Computed values

compound, symmetry, system, method, remark, computed energy gap [eV]
UAu2, "P6/mmm, No. 191", -, HISS, not the ground state; doubtful: it relaxed to a cell whose proportions differ from the given one's by over 8%, 0.00
GeSi5, "C222, No. 21", +3% biaxial strain in the (001) plane, GW (G0W0@HSE06), -, 0.72
NaAgH2S2, Pm, -, DFT-r2SCAN, -, 2.09
PbBPO5, P3121, at 3 GPa, r2SCANh, -, 6.03